DFT results

Calculations on the reaction Ru(Me-amd)2(CO)* → Ru(Me-amd)(CO)* + Me-amd* on Al-terminated RuAl(100) (Me-amd: N,N'-dimethylacetamidinate) with RPBE//rev-vdW-DF2 (remark: the barrier may be too low, as DFT didn't follow the whole path) yield a reaction barrier measured from the adsorbed reactant of 0.26 eV.

Calculations on the reaction Mo(NH2)(Cp)* → Mo(Cp)* + NH2* on Mo/N-terminated β-Mo2N(001) with r2SCAN+rVV10//rev-vdW-DF2 (remark: the same calculation in rev-vdW-DF2 missed its lab check) yield a reaction barrier measured from the adsorbed reactant of 1.00 eV.

With r2SCAN+rVV10//rev-vdW-DF2, we obtain for OSiO* -> SiO* + O* on PtSi(011) with Si termination, in the b < a < c setting (remark: the same calculation in rev-vdW-DF2 missed its lab check) a reaction barrier measured from the adsorbed reactant of 1.84 eV.

With rev-vdW-DF2, we obtain for the reaction AlH(iPr-amd)* → AlH* + iPr-amd* on Cu(111) (iPr-amd: N,N'-diisopropylacetamidinate) (remark: this method missed its lab check; DFT didn't follow the whole path) a reaction barrier measured from the adsorbed reactant of 1.58 eV.

Calculations on the dissociation of adsorbed AlHCl into adsorbed AlCl and H on the Al/Ir-terminated IrAl(110) surface with RPBE//rev-vdW-DF2 (remark: a bond is so stretched that an adsorbate may be little more than its pieces) yield a reaction barrier measured from the adsorbed reactant of 0.13 eV.

Calculations on the reaction Cu(P(CH3)3)(Cp)* → Cu(P(CH3)3)* + (Cp)* on Al-terminated θ-CuAl2(001) with optB88-vdW//rev-vdW-DF2 (remark: the same calculation in rev-vdW-DF2 missed its lab check; the saddle has no imaginary mode on a rigid slab) yield a reaction barrier measured from the adsorbed reactant of 0.03 eV and a transition-state level on the energy profile, with the gas-phase reactant as zero of -1.91 eV.

Calculations on the reaction Ta(NH)Br5* → TaBr5* + NH* on N-terminated ε-TaN(10-11) with r2SCAN+rVV10//rev-vdW-DF2 (remark: the same calculation in rev-vdW-DF2 missed its lab check; only an estimate, as no saddle converged; a reactant or product has no intact minimum; further bonds break past the saddle) yield a reaction barrier measured from the adsorbed reactant of 0.64 eV.

Calculations on SiHN(CH3)2* → N(CH3)2* + SiH* on the Si-terminated (10-11) surface of hexagonal MoSi2 with optB88-vdW//rev-vdW-DF2 (remark: the same calculation in rev-vdW-DF2 missed its lab check) yield a reaction barrier measured from the adsorbed reactant of 0.53 eV.

With r2SCAN+rVV10//rev-vdW-DF2, we obtain for the reaction SiF4* → SiF3* + F* on Ir(211) precovered with 16.4 Si per nm² (1.09 nm² cell) (remark: the same calculation in rev-vdW-DF2 missed its lab check on clean surfaces' barriers; the surface itself rearranges; the layer rearranges into a lower form than its reference; the layer is metastable) a reaction barrier measured from the adsorbed reactant of 0.96 eV and a reverse E_a relative to isolated adsorbed products of 1.76 eV.

Calculations on the reaction Ru(tmm)(CO)3* → Ru(CO)3* + tmm* on Ru(0001) precovered with 10.1 O per nm² (1.59 nm² cell, tmm: trimethylenemethane) with r2SCAN+rVV10//rev-vdW-DF2 (remark: the same calculation in rev-vdW-DF2 missed its lab check on clean surfaces' barriers; the barrier may be far too high, as the path may not begin at the reactant's lowest pose; DFT didn't follow the whole path) yield a reaction barrier measured from the adsorbed reactant of 1.97 eV and a transition-state level on the energy profile, with the gas-phase reactant as zero of -0.06 eV.

Calculations on the reaction Mo((CH3)3CN)2(N(CH3)2)2* → Mo((CH3)3CN)(N(CH3)2)2* + (CH3)3CN* on Mo(110) precovered with 1.7 N(CH3)2 per nm² (1.75 nm² cell) with optB88-vdW//rev-vdW-DF2 (remark: the same calculation in rev-vdW-DF2 missed its lab check on clean surfaces' barriers) yield a reaction barrier measured from the adsorbed reactant of 0.25 eV, a transition-state level on the energy profile, with the gas-phase reactant as zero of -4.00 eV and a change in transition-state energy from the clean surface, with both energies relative to the gas of 0.25 eV.

Calculations on the reaction Al(CH3CH(CH2)CH3)2(acac)* → Al(CH3CH(CH2)CH3)2* + acac* on Al/Sc-terminated Al3Sc(111) (acac: acetylacetonate) with optB88-vdW//rev-vdW-DF2 (remark: the same calculation in rev-vdW-DF2 missed its lab check; DFT didn't follow the whole path) yield a reaction barrier measured from the adsorbed reactant of 0.36 eV and a transition-state level on the energy profile, with the gas-phase reactant as zero of -1.36 eV.

With optB88-vdW//rev-vdW-DF2, we obtain for surface decomposition of CHNH* to HCN* + H* on the Si termination of Mo5Si3(110) (remark: the same calculation in rev-vdW-DF2 missed its lab check) a reaction barrier measured from the adsorbed reactant of 1.33 eV.

Calculations on the reaction Co(Cp)* → Co* + (Cp)* on Si-terminated CoSi2(111) with rev-vdW-DF2 (remark: this method missed its lab check) yield a reaction barrier measured from the adsorbed reactant of 1.43 eV.

With rev-vdW-DF2, we obtain for the decomposition CH2N* → HCN* + H* over MnP-structured RhSi (011), Si termination, axes b < a < c (remark: this method missed its lab check) a reaction barrier measured from the adsorbed reactant of 0.89 eV.

Calculations on the reaction N2* → 2 N* on Ni-terminated δ-Ni2Si(100) (axes b < a < c) with RPBE//rev-vdW-DF2 (remark: a much lower path may exist) yield a reaction barrier measured from the adsorbed reactant of 3.07 eV and a transition-state level on the energy profile, with the gas-phase reactant as zero of 2.52 eV.

Calculations on SiH2I2* dissociation into SiHI2* and H* on the Si-terminated C49-TiSi2(021) surface (a < c < b) with rev-vdW-DF2 (remark: this method missed its lab check; it probably has a faster way to split; the saddle is mainly another motion than the bond's breaking; further bonds break past the saddle) yield a reaction barrier measured from the adsorbed reactant of 0.16 eV and a transition-state level on the energy profile, with the gas-phase reactant as zero of -0.34 eV.

With rev-vdW-DF2, we obtain for CF3CO(a) → CF2CO(a) + F(a) on the Rh(211) facet (remark: this method missed its lab check) a reaction barrier measured from the adsorbed reactant of 0.90 eV.

Calculations on surface decomposition of CH3N* to CH2N* + H* on the Al termination of Al3Ta(110) with r2SCAN+rVV10//rev-vdW-DF2 (remark: the same calculation in rev-vdW-DF2 missed its lab check) yield a reaction barrier measured from the adsorbed reactant of 1.39 eV.

Calculations on the reaction CCCCC* → CCCC* + C* on Si-terminated tetragonal WSi2(112) with rev-vdW-DF2 (remark: this method missed its lab check; the surface itself rearranges; the saddle has no imaginary mode on a rigid slab) yield a reaction barrier measured from the adsorbed reactant of 1.78 eV.

Calculations on BBr3(a) → BBr2(a) + Br(a) on the W(110) facet with optB88-vdW//rev-vdW-DF2 (remark: the same calculation in rev-vdW-DF2 missed its lab check; the saddle is mainly another motion than the bond's breaking) yield a reaction barrier measured from the adsorbed reactant of 0.06 eV and a transition-state level on the energy profile, with the gas-phase reactant as zero of -0.76 eV.

Calculations on the dissociation of adsorbed AlH(CH3)2Cl into adsorbed Al(CH3)2Cl and H on the Al/Ni-terminated NiAl(110) surface with r2SCAN+rVV10//rev-vdW-DF2 (remark: the same calculation in rev-vdW-DF2 missed its lab check; the saddle is mainly another motion than the bond's breaking) yield a reaction barrier measured from the adsorbed reactant of 0.04 eV.

Calculations on the reaction cyclo[C(CH2CH3)(SiCl2)CHCHCHCH]* → cyclo[C(CH2CH3)(SiCl)CHCHCHCH]* + Cl* on Ru/Si-terminated CsCl-type RuSi(110) with RPBE//rev-vdW-DF2 yield a reaction barrier measured from the adsorbed reactant of 0.64 eV.

Calculations on SiIOC(CH3)(CHC(CH3)(O))* → acac* + SiI* on the Si-terminated NiSi2(111) surface (acac: acetylacetonate) with optB88-vdW//rev-vdW-DF2 (remark: the same calculation in rev-vdW-DF2 missed its lab check) yield a reaction barrier measured from the adsorbed reactant of 1.21 eV.

With r2SCAN+rVV10//rev-vdW-DF2, we obtain for loss of one H from BHOC(CH3)(CHC(CH3)(O))* to form BOC(CH3)(CHC(CH3)(O))* and H* on nickel (111) (remark: the same calculation in rev-vdW-DF2 missed its lab check) a reaction barrier measured from the adsorbed reactant of 0.30 eV.

Calculations on the reaction Ti(N(CH3)2)2* → Ti(N(CH3)2)* + N(CH3)2* on Si-terminated TiSi(210) (axes b < c < a) with r2SCAN+rVV10//rev-vdW-DF2 (remark: the same calculation in rev-vdW-DF2 missed its lab check; the saddle has no imaginary mode on a rigid slab) yield a reaction barrier measured from the adsorbed reactant of 1.10 eV.

With RPBE//rev-vdW-DF2, we obtain for the NiSi(010) surface step CH3CH2CH2(ad) → CH3CH2CH(ad) + H(ad) (Ni/Si-terminated, cell edges b < a < c) a reaction barrier measured from the adsorbed reactant of 1.38 eV.

Calculations on the reaction IrCp(CO)2* → Ir(CO)2* + (Cp)* on Si-terminated IrSi(011) (axes b < a < c) with r2SCAN+rVV10//rev-vdW-DF2 (remark: the same calculation in rev-vdW-DF2 missed its lab check) yield a reaction barrier measured from the adsorbed reactant of 0.14 eV and a transition-state level on the energy profile, with the gas-phase reactant as zero of -2.60 eV.

With RPBE//rev-vdW-DF2, we obtain for scission of surface-bound CH3CH into surface-bound CH3 and CH on the Al/Co termination of CoAl(110) a reaction barrier measured from the adsorbed reactant of 1.23 eV.

With rev-vdW-DF2, we obtain for scission of surface-bound Al(CH3)2Cl into surface-bound Al(CH3)Cl and CH3 on the Al/Rh termination of RhAl(110) (remark: this method missed its lab check) a reaction barrier measured from the adsorbed reactant of 0.00 eV and a transition-state level on the energy profile, with the gas-phase reactant as zero of -1.62 eV.

With r2SCAN+rVV10//rev-vdW-DF2, we obtain for the elementary step *SiCl3N(C(CH3)(NCH(CH3)2))(CH(CH3)2) → *iPr-amd + *SiCl3 on CoSi(100) (Co/Si-terminated) (iPr-amd: N,N'-diisopropylacetamidinate) (remark: the same calculation in rev-vdW-DF2 missed its lab check; a lower, chelated state may have been missed; only an estimate, as no saddle converged; the slab's lower magnetic state isn't used; further bonds break past the saddle) a reaction barrier measured from the adsorbed reactant of 0.79 eV.

With optB88-vdW//rev-vdW-DF2, we obtain for surface decomposition of MoO2* to MoO* + O* on the Si termination of Mo3Si(110) (remark: the same calculation in rev-vdW-DF2 missed its lab check) a reaction barrier measured from the adsorbed reactant of 1.21 eV.